Calculated properties

r²SCAN run on am-InGaZnO4, 12 non-hydroxyl O atoms (those within 4 Å of the defect) at interstitial H (charge -1; as a hydroxyl; nearest metals Zn at 2.3 Å, Ga at 2.3 Å, In at 2.6 Å, Ga at 2.7 Å and Ga at 3.2 Å) (remark: not checked against measurements; a learned potential made the glass; it may ionize in a larger cell; metals trap two of the electrons, and in HSE06 such forms are almost never as stable as charge +1; includes a lasting rearrangement of the glass; without the cell's charged background, about 0.2 eV higher per unit of positive charge) finished: mean initial-state O 1s core-level shift (CLS) in binding energy vs. the same atoms without the defect = -0.14 eV